Computed values

With DFT-r2SCAN, we obtain for TiSi2O6 in C2 (+2% biaxial strain in the (100) plane) a lowest optical phonon at the zone centre (negative if imaginary) of 85.86 cm⁻¹, a mean electronic relative permittivity of 2.719 and a long-wavelength refractive index (mean over directions) of 1.649.